Computed values

1. triclinic CuIn2Se3Br [#1]: DFT-PBE CBM effective mass 0.16 m_e
2. InAlS3 [R32]: DFT (r2SCAN) (remark: doubtful: it includes the strain energy of another functional's geometry) E_f -0.97 eV per atom
3. WMoS2Te2 [P-6m2], +1.5% shear strain between [11-20] and [0001]: PBE+D3(BJ) (remark: without LO-TO splitting) ω_max(Γ) 404 cm^-1
4. orthorhombic Fe2AlB2 [#65], (100)-plane biaxial strain: -1%: DFT-PBE longest Al bond length in the first coordination shell 2.252 Å, strain along the (100) plane normal 0.629 %
5. ZnLu2S4 [Fd-3m]: PET-OMAD-S (machine-learned potential) bulk modulus B 74 GPa
6. cubic Ru2P [#225]: DFT-PBEsol bulk modulus B 271 GPa
7. monoclinic ordered Si0.5Ge0.5 [#8], +3.6% (001) biaxial strain, out-of-plane dimension fixed: DFT-PBEsol (remark: doubtful) strain energy 31.63 meV/atom
8. Al2SnO5 [Cmcm]: DFT-PBEsol volume per atom 11.0 Å^3/atom
9. TiSiO4 [Cmmm]: revPBE volume per atom 9.5 Å^3/atom
10. Pt3Ni3GeSi5 [Pm]: SevenNet-0 (machine-learned potential) softest optical mode frequency at q = 0 (negative if unstable) 36.12 cm^-1
11. rock-salt KF: PET-OMAD-S (machine-learned potential) bulk modulus B 31 GPa [measured: bulk modulus = 31.8 GPa (adiabatic)]
12. SrHfTe6, ultrathin sheet, in-plane strain: +2%, biaxial: DFT (r2SCAN) near-Fermi-level density of states (DOS, window half-width ≈ 0.2 eV) 0.391 states/eV per atom
13. tetragonal Mg2CdWTe6 [#87]: PET-OMAD-S (machine-learned potential) volume per atom 29.3 Å^3/atom
14. rhombohedral MnAgBr2 [#160]: DFT-PBE near-Fermi-level density of states (DOS, window half-width ≈ 0.2 eV) 0.444 states/eV per atom, average vF 1.635 10⁵ m/s, electron spin polarization in an energy window around EF -78.72 %, maximum local spin moment 3.910 Bohr magnetons
15. ZrGeSb [P4/nmm]: DFT (LDA) near-Fermi-level density of states (DOS, window half-width ≈ 0.2 eV) 0.345 states/eV per atom
16. hexagonal RuCo5Cu [#187]: DFT-PBE E_f 0.11 eV per atom
17. HfNbC2 [Pmmn]: DFT (r2SCAN) near-Fermi-level density of states (DOS, window half-width ≈ 0.4 eV) 0.280 states/eV per atom
18. tetragonal Ba2MnReSb4 [#119]: DFT-PBE calculated Eg 0.00 eV
19. trigonal WTi3N4 [#164]: DFT (r2SCAN) near-Fermi-level density of states (DOS, window half-width ≈ 0.2 eV) 0.362 states/eV per atom
20. tetragonal ordered GeZr0.5Ti0.5O3 [#99]: DFT (LDA) CBM effective mass 0.44 m_e
21. orthorhombic NbRhCoAg [#47], (001)-plane biaxial strain: +3%: DFT (r2SCAN) near-Fermi-level density of states (DOS, window half-width ≈ 0.2 eV) 0.286 states/eV per atom, average vF 3.784 10⁵ m/s, direction-averaged in-plane stress σip (positive for tension) 8.495 GPa
22. Zr4SSe4Te3 [Pm]: rVV10 ⟨dNN⟩ (Zr site, 6-fold coordination) 2.806 Å
23. trigonal RhCo [#156]: DFT-PBE (remark: not the ground state) near-Fermi-level density of states (DOS, window half-width ≈ 0.2 eV) 1.359 states/eV per atom, average vF 2.835 10⁵ m/s, electron spin polarization in an energy window around EF -11.38 %, maximum local spin moment 1.722 Bohr magnetons, isotropically averaged Drude plasma energy 5.634 eV, bare in-plane plasma frequency ωp,ab 6.306 eV
24. monoclinic CsCrP2Se7 [#5], at 1 GPa: DFT-PBE volume per atom 29.2 Å^3/atom